* ordered In0.6Al0.4As0.8Sb0.2 (space group Imm2), (010)-oriented surface, 8.5 Å thick layer: r2SCAN ionization energy 4.9 eV
* AsSe2 (space group C2/m), sheet, 3 layers: r2SCAN+D3(BJ) ionization energy 5.2 eV
* RbInPo (space group Cmcm), (001) surface, 8.3 Å film: MS0 ionization energy 3.5 eV
* YInO3 (yttrium indium oxide) (space group Pnma), (100)-oriented surface, 8.7 Å thick layer: HSE06 ionization energy 6.7 eV
* NbSe2I2, atomically thin sheet: r2SCAN ionization energy 5.5 eV
* LaZnPO (space group P4/nmm), (100)-oriented surface, 8.0 Å thick layer: HSE06 ionization energy 4.2 eV
* Cu2GeS3 (copper germanium sulfide) (space group Imm2), (100)-oriented surface, 3.7 Å thick layer: r2SCAN ionization energy 5.0 eV
* HfSnPtSe6 (space group Cm), sheet, 1 layer: r2SCAN+D3(BJ)-ATM ionization energy 5.9 eV
* ordered In0.2Ga0.8P0.2As0.8 (space group Imm2), (010)-oriented surface, 8.1 Å thick layer: r2SCAN ionization energy 5.2 eV
* ordered Ga0.5Al0.5P0.5Sb0.5 (space group Cm), (010)-oriented surface, 4.1 Å thick layer: HISS ionization energy 6.0 eV
* Bi2SeO6 (space group Ccce), (110)-oriented surface, 5.3 Å thick layer: r2SCAN+D3(BJ)-ATM ionization energy 6.5 eV
* ordered SnS1.5Se0.5, point defect Bi_Se in a sheet, site fraction 1/6: PBEsol (remark: doubtful) ionization energy 5.9 eV
* Hg3ZrSe2Br6 (space group P21/c), (001)-oriented surface, 13.5 Å thick layer: PBEsol ionization energy 5.9 eV
* Hf2S3Se, neutral Hf vacancy (next to 3 S and 3 Se) in a sheet, 36-atom cell: HSE06 (remark: doubtful) ionization energy 6.8 eV
* CdPbO3 (space group R-3), (10-11)-oriented surface, 9.3 Å thick layer: r2SCAN ionization energy 6.7 eV
* K2Pd3Te4 (space group Fmmm), (001)-oriented surface, 6.7 Å thick layer: PBEsol ionization energy 3.5 eV